DFT results

Within r2SCAN+rVV10, Ni2Pb3Se5 [#65] is found to have a calculated density of 7.899 g/cm3, a mean NN distance of 2.555 Å, a cell parameter a of 4.807 Å, a unit-cell edge length b of 24.82 Å, a c of 3.995 Å and a mean first-shell distance ⟨R⟩ for the Se site of 2.380 Å.
Al5Ta [#155] was studied in r2SCAN, where its calculated density equals 5.481 g/cm3, its mean NN distance equals 2.738 Å, its cell parameter a equals 4.995 Å, its c equals 13.29 Å and its Ta-site bond length averaged over the 12 nearest neighbours equals 2.822 Å.
CrAsS2 [#12] was studied in r2SCAN, where its calculated density equals 4.117 g/cm3, its mean NN distance equals 2.406 Å, its cell parameter a equals 5.893 Å, its unit-cell edge length b equals 3.401 Å, its c equals 7.934 Å and its lattice angle β of the conventional cell equals 104.3 deg.
Within r2SCAN, SnPbSe2 [#123] is found to have a calculated density of 7.064 g/cm3, a mean NN distance of 3.050 Å, a cell parameter a of 4.318 Å, a c of 6.101 Å and a Se-site bond length averaged over the 6 nearest neighbours of 3.052 Å.